According to transition-state theory on optB88-vdW//r²SCAN+rVV10, the reaction C4H9O3P* + H* → C4H10 + O3P* at a full inhibitor layer of butylphosphonic acid (bound by BuPO3H2 → PC4H10O3* + H*; 2.8 per nm²) on wurtzite CoO(0001) with 5.7 bridging OH per nm² (a model of cobalt's native oxide) (1.40 nm² cell) (remark: r2SCAN+rVV10 missed its lab check on layers' densities and losses; a product that is written as adsorbed lies loose; other bonds change too; the loss may only thin the layer; this method nearly closes the oxide's gap) has a log10(net TOF / s⁻¹) at 150 °C, without competing reactions of -18.7, a log10(net TOF / s⁻¹) at 250 °C, without competing reactions of -12.5, a log10(net TOF / s⁻¹) at 350 °C, without competing reactions of -8.2 and a log10(net TOF / s⁻¹) at 450 °C, without competing reactions of -5.2.
According to HSE06-D3(BJ)//r²SCAN+rVV10, the reaction O-[C3H7Cl2Si]* + HfCl4 → O-HfCl3* + [C3H7Cl2Si]Cl* at a full inhibitor layer of trichloro(propyl)silane (bound by Si(nPr)Cl3 + H* → SiC3H7Cl2* + HCl; 2.5 per nm²), less one molecule per cell, on amorphous HfO2 with 6.7 OH per nm² (1.19 nm² cell) (remark: not checked against measurements; an unconfirmed saddle; one patch of a glass that a learned potential made) has an apparent activation energy relative to the separated reactants of -0.58 eV and an activation barrier from the adsorbed state of 1.56 eV.
According to rev-vdW-DF2//r²SCAN+rVV10, the reaction Cl* + Si3H8 → SiH3* + SiH2(SiH3)Cl on Si₀.₅Ge₀.₅(100)-(2×1) slab with one Cl adsorbed on each atom of the surface dimers (1.22 nm² periodic slab model) (remark: r2SCAN+rVV10 missed its lab check on barriers; a lower path may exist; one random arrangement of the alloy) has an activation barrier from the adsorbed state of 1.72 eV and an apparent activation energy relative to the separated reactants of 1.41 eV.
At the r²SCAN+rVV10 level, the reaction Ru(EtCp)2 → C14H17Ru* + H* (by C-H scission; Ru(EtCp)2 = bis(ethylcyclopentadienyl)ruthenium) at a full inhibitor layer of 1,3-diisopropylimidazol-2-ylidene (bound by IiPr → IiPr*; 1.3 per nm²) on bare copper(111) (1.48 nm² periodic slab model) shows a d(C–H) of the reacting pair at the TS of 1.74 Å, a d(H–Cu) of the reacting pair at the TS of 1.63 Å and a d(C–Cu) of the reacting pair at the TS of 2.03 Å.
According to r²SCAN+rVV10, an inhibitor layer of butanethiol (bound by BuSH → C4H9S* + ½ H2) on bare iridium(111) (1.59 nm² periodic slab model) (remark: this method missed its lab check on layers' densities and losses) has a maximum coverage before sites run out or added molecules gain over 1.9 eV less than the first of 5.7 molecules per nm².
At the transition-state theory on optB88-vdW//r²SCAN+rVV10 level, the reaction [C3H4F3S]* + Ru(EtCp)2 → EtCp* + [C3H4F3S]Ru(EtCp) (Ru(EtCp)2 = bis(ethylcyclopentadienyl)ruthenium) at a full inhibitor layer of CF3C2H4SH (bound by CF3C2H4SH → C3H4SF3* + ½ H2; 5.6 per nm²), less one molecule per cell, on bare TiN(100) (1.78 nm² cell, gas at 10 Pa) (remark: not checked against measurements; from a constrained structure, not a true saddle; with estimated vibrations) shows an Arrhenius activation energy referenced to the adsorbed state at 250 °C of 6.24 eV, a log10(k/s⁻¹) from the adsorbed state at 250 °C of -46.6 and a log10 of the reaction probability per impingement at T = 250 °C of -56.8.
According to transition-state theory on r²SCAN+rVV10, the reaction MoOF3* + H2 → MoHOF2* + HF on disordered RuO2 layer on Ru(0001), with 3.8 OH per nm² (a model of ruthenium's native oxide), carrying the product of O-H* + MoOF4 → O-MoOF3* + HF (surface cell area 1.57 nm², p = 10 Pa) (remark: not checked against measurements; one patch of a glass that a learned potential made) has an Arrhenius activation energy referenced to the adsorbed state at 250 °C of 1.51 eV, a log10 of the frequency factor for reaction of the adsorbed molecule in s⁻¹ at 250 °C of 10.0, a log10(k/s⁻¹) from the adsorbed state at 250 °C of -4.5, a log k_b (base 10, backward reaction, s⁻¹) at 250 °C of 7.3, an E_a for desorption of the gaseous product (Arrhenius, 250 °C) of 0.29 eV and a log10 of the prefactor of desorption of the gaseous product in s⁻¹ at 250 °C of 15.6.
At the HSE06-D3(BJ)//r²SCAN+rVV10 level, the reaction OH* + Si(OH)(OtBu)3 → C12H27O4Si* + H2O (Si(OH)(OtBu)3 = tris(tert-butoxy)(hydroxy)silane) at a full inhibitor layer of (dimethylamino)trimethylsilane (bound by SiMe3(NMe2) + H* → SiC3H9* + C2H7N; 2.8 per nm²) on amorphous SiO2 with 4.1 OH per nm² (1.45 nm² cell) (remark: not checked against measurements; one patch of a glass that a learned potential made; the slab has a lower form) shows an apparent activation energy relative to the separated reactants of 2.17 eV, an activation barrier from the adsorbed state of 2.97 eV, a ΔE_TS, inhibited minus uninhibited surface, each at its best site of 2.24 eV and a net reaction energy with reactants and products at infinite separation of 1.92 eV.